Computed values

At the PBEsol level, a sheet of SnBiSbS4 shows a theoretical widest band gap in the vicinity of the Fermi level of 0.560 eV and a theoretical E_LUMO − E_HOMO of 0.560 eV.
According to LDA, a neutral Li vacancy (next to 8 Li) in Li3Sb (Fm-3m) (32-atom cell) (remark: doubtful) has a total spin moment per cell of 0.002 Bohr magnetons and a largest on-site spin moment of 0.000 Bohr magnetons.
At the LDA level, the point defect N(O) (next to 4 Mg and 2 Zn) in MgZnO2 (P4/mmm) (1-in-16 replacement) (remark: doubtful: it includes the strain energy of another functional's geometry) shows an energy of substitution of 5.15 eV.
According to PBE, a sheet of BN has a valence band maximum below the vacuum level of 5.82 eV.
At the PBE level, C substituting for As (site 1 of 2) in Ga2PAs (R3m) (1 in 8) (remark: doubtful: it includes the strain energy of another functional's geometry) shows an energy of substitution of 2.65 eV.
At the rev-vdW-DF2 level, Ga3Ge2 (R-3m) shows a D(E) averaged from about 0.2 eV below to about 0.2 eV above EF of 0.426 states/eV per atom.
At the GLLB-SC level, CdZn3S3Se (Cm) shows a theoretical Eg of 2.57 eV.
According to revPBE, a (10-10) film of RuAl2 (parent-cubic {211} orientation, with a thickness of about 15 Å) (remark: doubtful) has a D(E) averaged from about 0.2 eV below to about 0.2 eV above EF of 0.578 states/eV per atom.
According to vdW-DF-C09, the (111) surface of Cu2O (Pn-3m) (10.0 Å film) (remark: doubtful: it includes the strain energy of another functional's geometry) has a specific surface energy of 1.24 J m⁻².
At the PBE level, the point defect V(K)× (15-fold site) in K5Te3 (I4/m) (32 atoms per supercell) shows an average outward movement of the atoms coordinating the defect site of -0.050 angstrom and a displacement d_max of the most displaced host atom of 0.391 angstrom.
At the LDA level, Hf2ZrTiN4Br4 (Fmm2) shows a theoretical direct band gap of 1.311 eV.
According to HSE06@PBE, CaMgF4 (P4/mmm) has a theoretical Eg of 8.58 eV.